Within B2GP-PLYP-D3(BJ)//ωB97X-D3(BJ), the reaction ZrCl2Br(g) + e⁻ → ZrCl2⁺(g) + Br(g) + 2e⁻ (remark: not checked against measurements) is found to have a thermochemical threshold energy at 0 K of 11.89 eV.